## In2Zn2S5 (R3m), point defect Ag_Zn (site 1 of 2), 1 out of 8
r²SCAN results
remark: doubtful: it includes the strain energy of another functional's geometry
substitution energy: 1.5 eV

## MnCrAs (P4/nmm), point defect Ti_Mn, 1 out of 8
r²SCAN results
remark: doubtful: it includes the strain energy of another functional's geometry
substitution energy: -1.0 eV

## SnTi3 (Pm-3m), point defect Ba_Ti, 1 out of 24
r²SCAN results
substitution energy: 3.1 eV

## Ga6P2As3Sb (Pmm2), point defect In_Ga (site 1 of 4), 1 out of 12
r2SCAN+SOC results
substitution energy: 0.3 eV

## LaCa2Se3 (P-3m1), point defect S_Se (next to 3 Ca and 3 La), 1 out of 12
PBEsol results
substitution energy: -0.3 eV

## Ag4HgGe2S7 (Cc), Ga substituting for Ge (site 1 of 2), 1 in 4
LDA results
substitution energy: -0.3 eV

## ordered Sn0.4375Si0.5625 (Cm), point defect B_Si (site 3 of 9), 1 out of 27
PBEsol results
remark: doubtful
substitution energy: 0.7 eV

## InGa2Sb3 (P3m1), Si substituting for Sb (site 3 of 6), 1 in 18
r2SCAN+D3(BJ)-ATM results
substitution energy: 0.9 eV